crystal  system  functional  remark  segregation energy from the film's middle (negative if favorable) [eV per Ti]
vacuum-separated Hf0.5Zr0.5O2 (010) slab containing 6 cation planes and constructed from the non-centrosymmetric orthorhombic structure (space group Pca2_1)  polar axis c, Hf and Zr in alternate planes, 2×1 cell, bare, doped with 1 Ti for Hf per 53 Å² cell, dopants in the second cation layer  one-shot HSE06 on r2SCAN+rVV10 orbitals and geometries  the same calculation in r2SCAN+rVV10 missed its lab check  -0.454